| Crystal | Symmetry | Case | Method | Remark | Result |
|---|---|---|---|---|---|
| 4H-silicon carbide | - | O–Mg complex (O(i)–Mg(Si)), most stable geometry for each charge state | DD-r²SCAN | not checked against measurements | minimum principal component of the elastic dipole tensor for q = 0 (positive = expansive) 13.9 eV; P_2 (q = 0), elastic dipole tensor eigenvalue with P_1 ≤ P_2 ≤ P_3 (positive for expansion) 18.8 eV; maximum eigenvalue of the elastic dipole tensor P_ij for q = 0 (positive = expansive) 36.7 eV |
| wurtzite aluminum nitride | P6_3mc, No. 186 | Hf–C complex (Hf(Al)–C(N)), most stable geometry for each charge state | hybrid DFT (HSE06) | not checked against measurements | lowest eigenvalue of the elastic dipole tensor in charge state +1, with the Fermi level at the VBM (positive for lattice expansion) 12.8 eV; second-largest principal value of the elastic dipole tensor P_ij at q = +1 with the Fermi level at the valence band edge (positive sign for expansion) 15.3 eV; P_max(q = +1, E_F = E_VBM), largest eigenvalue of the elastic dipole tensor (positive = expansion) 15.3 eV |
| alpha-alumina | R-3c, No. 167 | Mg–Mg complex (Mg(Al)–Mg(Al)), most stable geometry for each charge state | HSEsol | the spin is unsure; the supercell may bias an open shell's anisotropy; not checked against measurements | lowest eigenvalue of the elastic dipole tensor in charge state +1, with the Fermi level at the VBM (positive for lattice expansion) 12.3 eV; second-largest principal value of the elastic dipole tensor P_ij at q = +1 with the Fermi level at the valence band edge (positive sign for expansion) 18.6 eV; P_max(q = +1, E_F = E_VBM), largest eigenvalue of the elastic dipole tensor (positive = expansion) 24.1 eV |
| HfO2 (hafnium oxide) | Pca2_1, No. 29 | Sc–C complex (Sc(Hf)–C(O)), most stable geometry for each charge state | DFT (r2SCAN) | the supercell may bias an open shell's anisotropy; not checked against measurements | lowest eigenvalue of the elastic dipole tensor in charge state +2, with the Fermi level at the VBM (positive for lattice expansion) -1.0 eV; second-largest principal value of the elastic dipole tensor P_ij at q = +2 with the Fermi level at the valence band edge (positive sign for expansion) 9.2 eV; P_max(q = +2, E_F = E_VBM), largest eigenvalue of the elastic dipole tensor (positive = expansion) 12.0 eV |
| wurtzite GaN | P63mc | Mn on Ga's site next to interstitial Be, in its lowest form at each charge | DFT (r2SCAN) | not checked against measurements | lowest eigenvalue of the elastic dipole tensor in charge state +2, with the Fermi level at the VBM (positive for lattice expansion) 6.0 eV; second-largest principal value of the elastic dipole tensor P_ij at q = +2 with the Fermi level at the valence band edge (positive sign for expansion) 13.3 eV; P_max(q = +2, E_F = E_VBM), largest eigenvalue of the elastic dipole tensor (positive = expansion) 13.6 eV |
| diamond cubic silicon | - | Au–Al complex (Au(Si)–Al(Si)), most stable geometry for each charge state | hybrid DFT (HSE06) | the spin is unsure | minimum principal component of the elastic dipole tensor for q = 0 (positive = expansive) -1.9 eV; P_2 (q = 0), elastic dipole tensor eigenvalue with P_1 ≤ P_2 ≤ P_3 (positive for expansion) 8.3 eV; maximum eigenvalue of the elastic dipole tensor P_ij for q = 0 (positive = expansive) 8.3 eV |
| monoclinic gallium oxide | - | Ga–N complex (Ga(i)–N(O)), most stable geometry for each charge state | DD-r²SCAN | not checked against measurements | lowest eigenvalue of the elastic dipole tensor in charge state +2, with the Fermi level at the VBM (positive for lattice expansion) 13.0 eV; second-largest principal value of the elastic dipole tensor P_ij at q = +2 with the Fermi level at the valence band edge (positive sign for expansion) 21.2 eV; P_max(q = +2, E_F = E_VBM), largest eigenvalue of the elastic dipole tensor (positive = expansion) 25.0 eV |
| α-quartz germanium dioxide | P3_121, No. 152 | F–Al complex (F(O)–Al(Ge)), most stable geometry for each charge state | hybrid DFT (HSE06) | not checked against measurements | minimum principal component of the elastic dipole tensor for q = 0 (positive = expansive) -0.4 eV; P_2 (q = 0), elastic dipole tensor eigenvalue with P_1 ≤ P_2 ≤ P_3 (positive for expansion) 0.7 eV; maximum eigenvalue of the elastic dipole tensor P_ij for q = 0 (positive = expansive) 3.1 eV |
| zincite (zinc oxide) | - | Zn-site Ag, most stable geometry for each charge state | DFT (r2SCAN) | a doubtful electronic state; not checked against measurements | lowest eigenvalue of the elastic dipole tensor in charge state +1, with the Fermi level at the VBM (positive for lattice expansion) 6.1 eV; second-largest principal value of the elastic dipole tensor P_ij at q = +1 with the Fermi level at the valence band edge (positive sign for expansion) 6.1 eV; P_max(q = +1, E_F = E_VBM), largest eigenvalue of the elastic dipole tensor (positive = expansion) 7.5 eV |
| wurtzite beryllium oxide | P6_3mc, No. 186 | Au in an interstitial position, at the energy minimum of the migration path | hybrid DFT (HSE06) | a rival form or path lies close; not checked against measurements | lowest eigenvalue of the elastic dipole tensor in charge state +1, with the Fermi level at the VBM (positive for lattice expansion) 28.2 eV; second-largest principal value of the elastic dipole tensor P_ij at q = +1 with the Fermi level at the valence band edge (positive sign for expansion) 36.4 eV; P_max(q = +1, E_F = E_VBM), largest eigenvalue of the elastic dipole tensor (positive = expansion) 43.2 eV |
| diamond-cubic Ge | Fd-3m | Ga on Ge's site next to a vacancy of Ge, in its lowest form at each charge | hybrid DFT (HSE06) | - | lowest eigenvalue of the elastic dipole tensor in charge state -2, with the Fermi level at the VBM (positive for lattice expansion) -10.3 eV; second-largest principal value of the elastic dipole tensor P_ij at q = -2 with the Fermi level at the valence band edge (positive sign for expansion) -7.4 eV; P_max(q = -2, E_F = E_VBM), largest eigenvalue of the elastic dipole tensor (positive = expansion) 0.4 eV |
| α-quartz silica | P3_221, No. 154 | S–C complex (S(O)–C(O)), most stable geometry for each charge state | DD-r²SCAN | not checked against measurements | minimum principal component of the elastic dipole tensor for q = 0 (positive = expansive) -3.3 eV; P_2 (q = 0), elastic dipole tensor eigenvalue with P_1 ≤ P_2 ≤ P_3 (positive for expansion) 5.8 eV; maximum eigenvalue of the elastic dipole tensor P_ij for q = 0 (positive = expansive) 7.2 eV |